Formula  Symmetry  Case  Functional  Remark  Result
TiHfTaSe6  P1  neutral Se vacancy (next to 2 Hf and 1 Ta), 36-atom cell, from the pure elements  rev-vdW-DF2  doubtful: it includes the strain energy of another functional's geometry  energy of formation 2.9 eV
Pb2CdSTe2  P-3m1  (10-10) surface, 11.3 Å film  PET-MAD-S 1.6 (machine-learned potential)  -  E_surf 0.3 J/m2
RbNaMgO2 (rubidium sodium magnesium oxide)  -  (001)-oriented film, ≈9-Å-thick layer with the outermost Rb substituted by Cs, indices in the ordered crystal's lattice basis  HSEsol+SOC  -  theoretical Eg^dir 2.766 eV
Sn3Se4 (tin selenide)  C2/m, #12  -  rVV10  -  volume 28 Å³ per atom
BaZn2 intermetallic  Imma, #74  lanthanum substituting for barium (LaBa), on 1 of 8 sublattice sites  r²SCAN+SOC  -  electronic density of states near the Fermi level (within about 0.4 eV) 0.628 states/eV per atom
Sc4Pt2AuAg intermetallic  R-3m, #166  (11-20) facet, 9.3-Å-thick slab  GGA-PBEsol  -  work function Φ 3.6 eV
La2MnAu3Ge4 (lanthanum manganese gold germanide)  P-4m2, #115  neutral germanium antisite on the gold site (GeAu) (4-fold site), relative to the pure elements, supercell of 30 atoms  TM  doubtful: it includes the strain energy of another functional's geometry  energy of formation 1.0 eV
Zr3Pt3ZnAl2 intermetallic  -  (010)-oriented film, thickness ≈ 12 Å, indexed as {10-10} in the underlying hexagonal cell, Cu substituted for the outermost Pt  r2SCAN meta-GGA  -  work function Φ 3.7 eV
Ti2CuAl3 intermetallic  P63/mmc, #194  -  PET-OMat-S (machine-learned potential)  -  volume 15 Å³ per atom
CaY2O2 (calcium yttrium oxide)  I4/mmm, #139  -  r2SCAN meta-GGA  -  volume 26 Å³ per atom
In2GaAl3As6 (indium gallium aluminum arsenide)  P3m1, #156  neutral vacancy on the arsenic sublattice (VAs) (site 2 of 6), 36-site supercell  GGA-PBEsol  doubtful  total spin moment ms of the cell 0.333 Bohr magnetons; max. atomic spin moment ms 0.032 Bohr magnetons
rocksalt scandium monosulfide  Fm-3m, #225  nickel substituting for scandium (NiSc), on 1 of 16 sublattice sites  mBEEF  -  electronic density of states near the Fermi level (within about 0.4 eV) 0.509 states/eV per atom